Computed values

Task: estimate the HISS result for near-interfacial O_i defect in an a-ZrO2/a-Al2O3 stack (4.9 Å from interface 1 in a-Al2O3, coordinated by 2 Al and 1 O in the +2 charge state and by 4 Al in the -2 charge state) (remark: one site in one model; the glass itself may hold the carrier; not converged with the cell's size; the same calculation in HSE06 missed its lab check).
Answer: ε(+2/+1) − E_VBM, a-ZrO2 0.65 eV

Q: What does HSE06 give for the complex formed by substitutional scandium on the hafnium site and substitutional carbon on the oxygen site in HfZrO4 (hafnium zirconate) (space group No. 7) (polar orthorhombic phase, Hf and Zr in alternate (001) planes, charge +2, spin 1/2, on the O site with 1 Hf and 2 Zr at a mean 2.11 Å, about C1 symmetry, nucleus: Zr with 6 O at 2.02 to 2.35 Å and 1 C at 2.22 Å, 2.22 Å from the atom with the most spin)?
A: The f-projected spin magnetization within the atom's PAW sphere is 0.002 electrons.